First-principles data

amorphous HfO2 with 6.7 OH per nm², reaction [CHO2]* + Hf(NMe2)4 → NMe2* + [CHO2]Hf(NMe2)3* (Hf(NMe2)4 = tetrakis(dimethylamido)hafnium) at a full inhibitor layer of HCOOH (bound by HCOOH + OH* → CHO2* + H2O; 6.7 per nm²), less one molecule per cell,, 1.19 nm² cell by rev-vdW-DF2//r²SCAN+rVV10 (remark: not checked against measurements; from a constrained structure, not a true saddle; one patch of a glass that a learned potential made) -> transition-state energy relative to the separated reactants -0.89 eV
bare NiSi(010), in the setting Pnma, whose b is the shortest axis, reaction [C4H9S]* + MoCl5 → Cl* + [C4H9S]MoCl4 at a full inhibitor layer of butanethiol (bound by BuSH → C4H9S* + H*; 4.4 per nm²), 1.13 nm² cell by rev-vdW-DF2//r²SCAN+rVV10 (remark: not checked against measurements; from a constrained structure, not a true saddle; the products lie above the transition state; the slab has a lower form) -> transition-state energy relative to the separated reactants 0.04 eV
amorphous SiO₂ with 4.1 OH per 100 Å² of surface, reaction [C7H5O2]* + Ru(tmm)(CO)3 → [C7H5O2]Ru(tmm)(CO)2* + CO (Ru(tmm)(CO)3 = tricarbonyl(trimethylenemethane)ruthenium) at a full inhibitor layer of benzoic acid (bound by PhCOOH + OH* → C7H5O2* + H2O; 3.4 per nm²), less one molecule per cell,, 1.45 nm² supercell by ωB97M-V//r²SCAN+rVV10 (remark: not checked against measurements; an unconfirmed saddle; one patch of a glass that a learned potential made; the slab has a lower form) -> transition-state energy relative to the separated reactants 0.83 eV, E_a from the adsorbed state 1.72 eV
bare tungsten(110), reaction MoCl5 → MoCl4* + Cl* at a full inhibitor layer of acetone (bound by acetone → C3H5O* + ½ H2; 4.7 per nm²), less one molecule per cell,, 1.48 nm² supercell by optB88-vdW//r²SCAN+rVV10 (remark: not checked against measurements; the inhibitors move aside, over an unknown barrier) -> transition-state energy relative to the separated reactants -2.28 eV, E_a from the adsorbed state 0.47 eV, E_TS(inhibited) − E_TS(uninhibited), each at its best site 3.71 eV, reaction energy to the adsorbed products, relative to the separated reactants -2.34 eV
model of the native oxide film on cobalt, wurtzite CoO(0001) with bridging OH at a surface density of 5.7 nm⁻², reaction Mo(C6H6)2 → C12H11Mo* + H* (by C-H scission), 1.40 nm² supercell by optB88-vdW//r²SCAN+rVV10 (remark: r2SCAN+rVV10 missed its lab check on barriers; a lower path may exist; a structure isn't fully relaxed; this method nearly closes the oxide's gap) -> transition-state energy relative to the separated reactants 0.73 eV
bare molybdenum(110), reaction MoF6 → MoF4* + F* + F* at a full inhibitor layer of butanal (bound by butanal → C4H7O* + ½ H2; 5.9 per nm²), less one molecule per cell,, 1.54 nm² supercell by optB88-vdW//r²SCAN+rVV10 (remark: not checked against measurements; from a constrained structure, not a true saddle; the inhibitors move aside, over an unknown barrier; the top may be a constrained point on the way into the layer) -> transition-state energy relative to the separated reactants -0.99 eV
bare iridium(111), reaction MoF6 → MoF5* + F*, 1.02 nm² supercell by RPBE//r²SCAN+rVV10 (remark: r2SCAN+rVV10 missed its lab check on barriers; a higher saddle may lie on the way; the saddle may be that of another motion) -> transition-state energy relative to the separated reactants 1.29 eV
bare copper(110), reaction MoO2Cl2 → MoO2Cl* + Cl* at a full inhibitor layer of butanethiol (bound by BuSH → C4H9S* + ½ H2; 5.6 per nm²), 1.08 nm² supercell by rev-vdW-DF2//r²SCAN+rVV10 (remark: not checked against measurements; the inhibitors move aside, over an unknown barrier; the top may be a constrained point on the way into the layer) -> transition-state energy relative to the separated reactants 1.77 eV
bare cobalt(0001), reaction CoCp(CO)2 → Co(C5H5)(CO)* + CO* (CoCp(CO)2 = dicarbonyl(cyclopentadienyl)cobalt) at a full inhibitor layer of aniline (bound by aniline → C6H6N* + ½ H2; 2.0 per nm²), 1.47 nm² supercell by optB88-vdW//r²SCAN+rVV10 (remark: not checked against measurements; the inhibitors move aside, over an unknown barrier; the top may be a constrained point on the way into the layer) -> transition-state energy relative to the separated reactants -0.42 eV, E_TS(inhibited) − E_TS(uninhibited), each at its best site 1.92 eV
amorphous Si3N4 with 4.3 NH2 and 4.3 NH per nm², reaction N-H* + Hf(NMe2)4 → N-Hf(NMe2)3* + HNMe2 (Hf(NMe2)4 = tetrakis(dimethylamido)hafnium) at a full inhibitor layer of octylphosphonic acid (bound by OctPO3H2 + NH2* → PC8H18O3* + NH3; 4.3 per nm²), less one molecule per cell,, 1.16 nm² cell by r²SCAN+rVV10 (remark: not checked against measurements; from a constrained structure, not a true saddle; its edge-sharing tetrahedra may be unusually reactive; one patch of a glass that a learned potential made; the reference layer relaxed to a lower form; the slab has a lower form) -> transition-state energy relative to the separated reactants 4.42 eV, E_a from the adsorbed state 5.08 eV, E_TS(inhibited) − E_TS(uninhibited), each at its best site 5.33 eV
bare ruthenium(0001), reaction Cu(hfac)2 → Cu(hfac)* + hfac* (Cu(hfac)2 = bis(hexafluoroacetylacetonato)copper) at a full inhibitor layer of (dimethylamino)trimethylsilane (bound by SiMe3(NMe2) → SiC5H14N* + ½ H2; 1.9 per nm²), less one molecule per cell,, 1.57 nm² supercell by rev-vdW-DF2//r²SCAN+rVV10 (remark: not checked against measurements; from a constrained structure, not a true saddle) -> transition-state energy relative to the separated reactants -3.79 eV, E_TS(inhibited) − E_TS(uninhibited), each at its best site -0.02 eV
disordered RuO2 layer on Ru(0001), with 3.8 OH per nm² (a model of ruthenium's native oxide), carrying the product of O-H* + Ru(tmm)(CO)3 → O-Ru(CO)3(tmm·H)*, reaction Ru(CO)3(tmm·H)* + H2 → RuH(CO)3* + tmm·H2, 1.57 nm² cell by r²SCAN+rVV10 (remark: not checked against measurements; a higher saddle may lie on the way; one patch of a glass that a learned potential made) -> transition-state energy relative to the separated reactants 1.03 eV